With DFT-r2SCAN, we obtain for O-vacancy defect near the interface of an amorphous Al2O3 film on amorphous SiO2 (6.1 Å into the amorphous SiO2 from interface 1, total charge 0, reaction: among the atoms of Si-Si + H2O, a step that breaks O-H and forms Si-H) (remark: one path at one site in one model; a more direct path may be much lower; may include a change elsewhere in the stack; the top is that of the reactants' approach, before the bond breaks; the bond breaks after this top; not checked against measurements) a reverse activation energy of 3.51 eV. Calculations on a C atom (in C8H13Pt; bonded to 3 C, and to N of the surface) of reacted Pt(MeCp)Me3 (split into C8H13Pt (on Ga and N) and CH3 (on Ga)) on clean GaN(10-10) surface (coverage 1.01 per nm²) with r²SCAN on r²SCAN+rVV10 geometries (remark: other products may be lower) yield a C Bader charge (ground state) of 0.37 e, a Bader charge of C with the core hole (hole charge included) of -0.70 e and a number of electrons gained by the adsorbate on core-hole formation from Bader analysis, which overestimates the charge transfer of 0.64. Calculations on a regular Si-N bond near the interface of nitrided SiO2 on Si0.75Ge0.25(110) strained to Si (0.2 Å into the amorphous SiO2 from interface 1, total charge 0, reaction: Si-N + H2 → Si-H + H-N) with DFT-r2SCAN (remark: one path at one site in one model; may include a change elsewhere in the stack; not checked against measurements) yield an E_TS − E_IS of 1.01 eV, a reverse activation energy of 1.85 eV and a reaction energy of -0.83 eV. With DFT-r2SCAN, we obtain for C on O's site next to Ti on Zr's site in monoclinic ZrO2 (space group P21/c) (charge +2, on the O site with 3 Zr at 2.05 to 2.16 Å) a Bader charge on a single Zr atom at 2.9 Å from the defect centre of 2.59 e, a Bader charge on a single O atom at 3.1 Å from the defect centre of -1.30 e, a 2-atom average of the O net atomic charge (Bader) at 3.3 Å from the defect center of -1.33 e, a Bader charge on a single Zr atom at 3.3 Å from the defect centre of 2.65 e, a Bader charge on a single Zr atom at 3.4 Å from the defect centre of 2.68 e and a 2-atom average of the O net atomic charge (Bader) at 3.4 Å from the defect center of -1.31 e. With rev-vdW-DF2//r²SCAN+rVV10, we obtain for the reaction Si-H* + Cu(acac)2 → Si-Cu(acac)* + Hacac (ligand exchange on a hydrogen-ended surface) on H-terminated Si(100)-(2×1) with one H per dimer atom (1.18 nm² cell) (remark: not checked against measurements) an adsorption energy before reaction (negative if bound) of -0.67 eV, an energy of reaction between isolated reactants and isolated products of 0.15 eV, an energy of reaction from isolated reactants to adsorbed products, before any product desorbs of -0.47 eV and an energy of desorption of the gaseous product of 0.63 eV. With r²SCAN+rVV10//rev-vdW-DF2, we obtain for C adatom on Al-terminated Ni2Al3(10-11) (remark: the same calculation in rev-vdW-DF2 missed its lab check) an E_form using CH4 gas and H2 gas as references of 1.06 eV. With DFT-PBEsol, we obtain for TaAl3 (space group I4/mmm) (D022 structure, under a constant hydrostatic tension of 2 GPa, in tension along [100], other stresses relaxed, stress and strain counted from the hydrostatic state) (remark: past the first instability in r2SCAN) a true stress at 13.8% tensile strain of 19.7 GPa, a true stress at 14.4% tensile strain of 19.4 GPa and a true stress at 15% tensile strain of 18.6 GPa. With DFT-r2SCAN, we obtain for an ordered alloy with Au substituting for 1 of 16 Mo atoms in Mo (space group Im-3m) (neutral Mo15Au cell of symmetry Pm-3m, in tension along [100], other stresses relaxed) a length of the most stretched Mo–Mo bond at 0% tensile strain of 3.221 Å, a length of the most stretched Mo–Mo bond at 1% tensile strain of 3.258 Å, a length of the most stretched Mo–Mo bond at 2.5% tensile strain of 3.314 Å, a length of the most stretched Mo–Mo bond at 5% tensile strain of 3.411 Å, a length of the most stretched Mo–Mo bond at 7.5% tensile strain of 3.508 Å and a length of the most stretched Mo–Mo bond at 10% tensile strain of 3.608 Å. Calculations on RuCp2 adsorbed on α-cristobalite SiO2(101) with 4.9 OCH3 per nm² (coverage 0.61 per nm², intact) with HSE06-D3//r²SCAN+rVV10 (remark: not checked against measurements; distant slab atoms move, so it may depend on the cell's size) yield an adsorption energy E_ads (negative = exothermic) of -0.58 eV. Calculations on the reaction AsH2* + H* → AsH* + H2(g) (elimination from an adsorbed fragment; the group's H leaves with the other site's H) at two bonded surface atoms (Ge-AsH2 and Ge-H) on H/Ge(110) surface, H-covered everywhere but the reaction site (1.36 nm² cell) with r²SCAN+rVV10 (remark: not checked against measurements; the path's product lies well above the lowest) yield a reverse barrier from the adsorbed products of 0.09 eV. With PBEsol ΔSCF on r²SCAN+rVV10 geometries, we obtain for a Si atom (in C4H12NSi; bonded to 2 H and N, and to O of the surface) of the adsorbed product of the step O-H* + SiH2(NEt2)2 → O-SiH2(NEt2)* + HNEt2 on hydroxylated (111)-oriented slab of bixbyite In2O3 with 3.4 bridged OH groups per nm² (coverage 0.56 per nm²) (remark: not checked against measurements; the product may have lower forms) a Si 2p3/2 BE shift relative to Si with 2 H and 2 N neighbors in free SiH2(NEt2)2 molecules of -0.90 eV. Calculations on an O atom (bonded to 4 Ga; 3.33 Å from the defect) at interstitial H (charge -1; as H on metal; nearest metals Ga at 1.6 Å, Ga at 2.8 Å, Ga at 2.9 Å, Ga at 3.0 Å and Ga at 3.2 Å) in amorphous Ga2O3 with DFT-r2SCAN (remark: not checked against measurements; a learned potential made the glass; usually not the lowest form at this charge; without the cell's charged background, about 0.2 eV higher per unit of positive charge; with the core hole its sign may differ) yield an initial-state O 1s binding energy relative to the average for oxygen in the defect-free film of -0.59 eV and an O 1s binding energy shift in the initial-state approximation, relative to the same atom without the defect of -0.09 eV.